Computed values

Compound & Functional & Remark & Result \\
\hline
ZnAl2S4(111)/MoO3(100) junction & r2SCAN+rVV10 with HSE06 band edges & - & valence band offset ΔEv (positive if lower in the substrate) 2.30 eV; conduction band offset ΔEc (positive if lower in the substrate) 2.51 eV \\
Nb(110) on α-MoB-structured MoB(112) & r2SCAN+rVV10 & this method failed its lab check & W_sep 4.72 J/m^2; work of adhesion (lesser of the work of separation and twice the metal surface energy) 4.72 J/m^2; wetting angle 25 ° \\
P6/mmm YCu5(0001) on P42/mnm FeGa3(111) & r2SCAN+rVV10 with HSE06 band edges & this method failed a lab check: a barrier's change between two metals on one substrate & n-type Schottky barrier 0.33 eV; p-type Schottky barrier 0.59 eV \\
film of LaOF(100) on Ni(110) & r2SCAN+rVV10 & this method missed its lab check & out-of-plane static dielectric constant of the film material (bulk value) 14.9; bulk high-frequency dielectric constant of the film material along the film normal 3.55 \\
MoxW1−xS2 (x = 0.25)/WTeS vdW heterojunction & HSE06 with r2SCAN's spin-orbit shift & - & calculated energy gap of the bottom layer 1.649 eV; calculated energy gap of the top layer 2.048 eV \\
a-Ho0.7Ga0.3O1.5/4H-SiC insulator-semiconductor interface & dielectric-dependent PBE0 & a learned potential made the glass; 4f levels left out & calculated Eg,ins 5.369 eV \\
InSb(100)/FeF2(001) junction & r2SCAN+rVV10 with HSE06 band edges & - & valence band offset ΔEv (positive if lower in the substrate) 1.20 eV; conduction band offset ΔEc (positive if lower in the substrate) -2.42 eV \\
Hf5Si3(0001) contact to InSe(0001) [P6_3/mmc] & r2SCAN+rVV10 with HSE06 band edges & this method failed a lab check: a barrier's change between two metals on one substrate & n-type Schottky barrier 0.67 eV; p-type Schottky barrier 0.45 eV \\
Mo(110) contact to SrMg2Sb2(0001) & r2SCAN+rVV10 with HSE06 band edges & this method failed a lab check: a barrier's change between two metals on one substrate & n-type Schottky barrier 0.11 eV; p-type Schottky barrier 1.18 eV \\
Pb2ZrTiO6(110) [perovskite (100)]/MgO(100) junction & r2SCAN+rVV10 with HSE06 band edges & - & valence band offset ΔEv (positive if lower in the substrate) 0.77 eV \\
β-(AlxIn1−x)2O3 (x = 0.75)/β-(AlxGa1−x)2O3 (x = 0.125) interface (substrate: β-Al1.5In0.5O3(001)) & a dielectric-dependent hybrid+SOC & - & conduction band offset ΔEc (positive if lower in the first layer) -0.587 eV; calculated energy gap of the first layer 6.105 eV; calculated energy gap of the second layer 5.227 eV \\
RuAl(110) on Sr-ended orthorhombic perovskite-structured SrZrO3(010) & r2SCAN+rVV10 & this method failed a lab check: a work of adhesion's change between two substrates & W_sep 0.99 J/m^2; work of adhesion (lesser of the work of separation and twice the metal surface energy) 0.99 J/m^2; wetting angle 129 ° \\
Pd5In3/Si(111) & r2SCAN & - & γ_int 0.25 J/m^2 \\
Hf2Ni/N-terminated diamond(100) & r2SCAN with HSE06 band edges & this method failed its lab check & n-type Schottky barrier 3.17 eV; p-type Schottky barrier 2.13 eV \\
film of SrBi2Ta2O9(100) on BiOCl(001) & r2SCAN+rVV10 & - & W_sep 0.42 J/m^2; shortest interatomic distance across the interface 2.90 Å; dipole potential step across the interface 0.63 eV \\
a-Mg2Pr2O5/GaN insulator-semiconductor interface & r2SCAN with hybrid band edges & a learned potential made the glass; this method failed a lab check: barrier for electrons; 4f levels left out & conduction band offset ΔEc (positive if lower in the semiconductor) 1.213 eV \\
film of YB12(110) on PbSe(110) & r2SCAN+rVV10 & this method failed a lab check: work of separation & W_sep 1.54 J/m^2 \\
Ag(111)–monolayer SnSe interface & r2SCAN+rVV10 & - & work of separation without relaxation 0.865 J/m^2; monolayer–substrate separation 2.729 Å; WF of the contact 4.527 eV; vacuum level (VL) shift due to the added sheet -0.396 eV \\
a-Lu0.8B0.2O1.5/GaN insulator-semiconductor interface & r2SCAN with hybrid band edges & a learned potential made the glass; this method failed a lab check: barrier for electrons & conduction band offset ΔEc (positive if lower in the semiconductor) 1.99 eV \\
Ge/Si0.21875Ge0.65625Sn0.125 interface (substrate: Ge(001)) & HSE06+SOC & - & conduction band offset ΔEc (positive if lower in the first layer) 0.033 eV; valence band offset ΔEv (positive if lower in the second layer) -0.060 eV; calculated energy gap of the first layer 0.716 eV; calculated energy gap of the second layer 0.688 eV \\
HfRh on GaN(10-10) & r2SCAN with HSE06 band edges & this method failed its lab check & n-type Schottky barrier 0.62 eV; p-type Schottky barrier 2.53 eV \\
a-Y0.7Nb0.3O1.8/In2AsP insulator-semiconductor interface & r2SCAN & a learned potential made the glass; this method failed its lab check & dielectric layer mass density 4.905 g/cm³; insulator's high-frequency relative permittivity ε∞ 4.041 \\
KMnF3(110)/GdScO3(001) junction & r2SCAN+rVV10 with HSE06 band edges & 4f levels left out & valence band offset ΔEv (positive if lower in the substrate) 0.09 eV; conduction band offset ΔEc (positive if lower in the substrate) -1.12 eV \\
a-La0.9Mg0.1O1.45/4H-SiC insulator-semiconductor interface & r2SCAN & a learned potential made the glass & dielectric layer mass density 5.860 g/cm³; insulator's high-frequency relative permittivity ε∞ 4.126 \\